DFT results

Hf2TaCu intermetallic in No. 123 / optPBE-vdW / calculated VBM–CBM gap: 0.00 eV
rubidium thallium tin chloride (RbTlSn2Cl6) in No. 146, constrained to the RbTlPb2Cl6 lattice / DFT (r2SCAN) / calculated direct gap Eg,dir: 2.875 eV
Lu3Pd6Ag2Au intermetallic in No. 12 / DFT (r2SCAN) / density: 12.68 g/cm3 / nearest-neighbor distance averaged over all atoms: 2.854 angstrom / a-axis length: 9.824 angstrom / b-axis lattice constant: 5.925 angstrom / unit-cell edge length c: 7.106 angstrom / lattice parameter β (conventional cell): 93.60 °
zinc tin selenide (Zn2SnSe4) in No. 111 / PET-MAD-S 1.6 (machine-learned potential) / cell volume per atom: 25.6 Å^3/atom